* ZnMgLa2Se5 (Cmc21), (100)-oriented surface, ZnMgLa2Se5 termination above ZnMgLa2Se5, from the bulk band edges: HSE06 hybrid DFT conduction band minimum below the vacuum level 3.3 eV
* pyrope (Al2Mg3Si3O12), vacancy on the silicon sublattice (V_{Si}), at the allowed chemical potentials that minimize its formation energy: r²SCAN with HSE06 band edges (remark: further charges may be stable) charge-state +2 formation energy (EF at the VB maximum) 2.11 eV, charge-state +1 formation energy (EF at the VB maximum) 3.98 eV, charge-state 0 formation energy (EF at the VB maximum) 6.46 eV, charge-state -1 formation energy (EF at the VB maximum) 9.76 eV, charge-state -2 formation energy (EF at the VB maximum) 12.68 eV, charge-state -3 formation energy (EF at the VB maximum) 15.92 eV